DFT results

## ThNi2RuBe2 (space group Cmmm, no. 65), (1 1 0) facet, NSP calculation
r2SCAN results
E_surf: 2.16 J/m²

## ZrTe (space group I41md), (103) surface
r2SCAN results
E_surf: 1.13 J/m²